First-principles data

PBE+D3(BJ) predicts that a neutral Se-on-Mo antisite (Se(Mo)) in TaMoSe4 in P-6m2 (24-atom cell, from the pure elements) has a defect formation energy of 4.43 eV. DFT-PBE gives a neutral O vacancy (site 6 of 6) in Hf3ZrO8 in Pmm2 (24-atom cell) a largest host-atom relaxation distance of 0.138 Å. DFT (r2SCAN) predicts that a neutral vacant W site (Va(W)) in cubic Laves phase HfW2 (24-atom cell, Hf-rich) (remark: doubtful: it includes the strain energy of another functional's geometry) has a defect formation energy of 4.06 eV. DFT-PBEsol predicts that Mg substituting for Ag in AgAl6 in R-3 (1 in 4) has a density of electronic states g(E) within roughly 0.4 eV on either side of the Fermi level of 0.379 states/eV per atom.